With r2SCAN, we obtain for Hg6Si2O7 (space group C2/m) a least vertical distance from the holes' band to the next, near its edge of 0.96 eV and an electrons' least distance to the next band, among the states near their edge of 0.81 eV.